{"formula": "Sb impurity at the Σ5 (310)[001] symmetric tilt grain boundary in face-centered cubic Cu", "case": "solute coverage of one atom per 0.81 nm²", "xc": "r2SCAN", "remark": "only its sign was checked against measurements", "Rice-Wang embrittlement energy per solute atom, signed negative for embrittlers and positive for cohesion enhancers, solute at its lowest-energy site on either fracture surface [eV]": -1.36, "ΔW_sep (solute at its lowest-energy fracture-surface site) [J/m²]": -0.27}
{"formula": "Nb at the symmetric Σ17 [001] tilt grain boundary with (530) boundary plane in bcc Mo", "case": "solute coverage of one atom per 0.87 nm²", "xc": "r2SCAN", "remark": "only its sign was checked against measurements", "Rice-Wang embrittlement energy per solute atom, signed negative for embrittlers and positive for cohesion enhancers, solute at its lowest-energy site on either fracture surface [eV]": 0.01, "ΔW_sep (solute at its lowest-energy fracture-surface site) [J/m²]": 0.00}
{"formula": "Sn solute at the (10-11)[1-210] symmetrical tilt grain boundary in hcp Ru", "case": "solute coverage of one atom per 0.66 nm²", "xc": "PBEsol", "remark": "only its sign in r2SCAN was checked against measurements", "change in Griffith work of interfacial separation per solute atom (Rice-Wang, negative if embrittling), solute kept at the site where cleavage finds it [eV]": -2.08}
{"formula": "P_Cu at the (112)[1-10] symmetric tilt grain boundary in θ-CuAl2", "case": "solute coverage of one atom per 0.83 nm²", "xc": "PBEsol", "remark": "not checked against measurements; the fracture surfaces are metastable", "change in Griffith work of interfacial separation per solute atom (Rice-Wang, negative if embrittling), solute kept at the site where cleavage finds it [eV]": -1.00}